Computed values

Compound & Symmetry & System & Method & Result \\
\hline
Pd2O3 & Cmmm & - & r²SCAN & a 7.364 Å; lattice parameter b 10.07 Å; cell length c 3.073 Å \\
Cs₂N₃Br & No. 127 & - & HSE & a 6.421 Å; cell length c 8.373 Å; mass density 3.730 g/cm^3; average distance from each atom to its closest neighbor 2.317 Å; closest atom–atom distance 1.169 Å \\
RuTiSi & No. 62 & Nb_Ti center, 1 in 8 & r²SCAN & a 6.139 Å; lattice parameter b 3.930 Å; cell length c 7.188 Å; mean distance between the dopant and its 16 nearest neighbours 2.977 Å; lattice volume change on a per-atom basis 0.217 % \\
HfZrCN & P3m1 & S substituting for N (site 1 of 3), 1 in 9 & r²SCAN & a 3.298 Å; cell length c 16.14 Å; mean distance between the dopant and its 6 nearest neighbours 2.525 Å; lattice volume change on a per-atom basis 2.610 % \\
VHf₂CN₂ & No. 156 & - & r²SCAN & a 3.171 Å; cell length c 7.530 Å \\
Al₂InNP₂ & No. 44 & Ge_In center, 1 in 5 & r²SCAN & a 3.795 Å; lattice parameter b 11.02 Å; cell length c 5.183 Å; mean distance between the dopant and its 4 nearest neighbours 2.206 Å; lattice volume change on a per-atom basis -1.283 % \\
Cu₂ScYO₄ & No. 164 & Zn_Cu center, 1 in 8 & GGA-PBEsol & a 3.358 Å; cell length c 11.37 Å; mean distance between the dopant and its 2 nearest neighbours 1.915 Å; lattice volume change on a per-atom basis 0.373 % \\
Mg2CrMn3S8 & R-3m & P substituting for S (next to 1 Mg and 3 Mn), 1 in 16 & r²SCAN & a 7.242 Å; cell length c 17.82 Å; mean distance between the dopant and its 4 nearest neighbours 2.436 Å; lattice volume change on a per-atom basis -0.280 % \\
hexagonal tungsten disilicide & - & Ti_Si center, 1 in 18 & r²SCAN & a 4.607 Å; cell length c 6.628 Å; mean distance between the dopant and its 10 nearest neighbours 2.654 Å; lattice volume change on a per-atom basis 1.491 % \\
Hf4CoAg & P4/mmm & Au substituting for Ag, 1 in 4 & r²SCAN & a 3.184 Å; cell length c 11.30 Å; mean distance between the dopant and its 12 nearest neighbours 3.051 Å; lattice volume change on a per-atom basis -0.185 % \\
Co5Ni2Al7 & C2/m & - & r²SCAN & a 12.07 Å; lattice parameter b 4.027 Å; cell length c 8.544 Å \\
Al₃NiPtRu & No. 99 & Pb_Pt center, 1 in 4 & r²SCAN & a 3.036 Å; cell length c 8.885 Å; mean distance between the dopant and its 14 nearest neighbours 2.905 Å; lattice volume change on a per-atom basis 3.991 % \\
InGa5Sb6 & P3m1 & - & r²SCAN & a 4.387 Å; cell length c 21.50 Å \\
MoSc₃O₆ & No. 148 & La_Sc center, 1 in 12 & HSE & a 8.996 Å; cell length c 10.54 Å; mean distance between the dopant and its 6 nearest neighbours 2.360 Å; lattice volume change on a per-atom basis 2.725 % \\
Al₃GaN₄ & No. 2 & - & r²SCAN & a 2.888 Å; lattice parameter b 5.002 Å; cell length c 9.581 Å \\
GaPtTiLi & No. 129 & - & r²SCAN & a 4.628 Å; cell length c 5.616 Å; mass density 8.823 g/cm^3; average distance from each atom to its closest neighbor 2.617 Å; mean separation ⟨d⟩ between gallium and its 10 closest neighbors 2.730 Å \\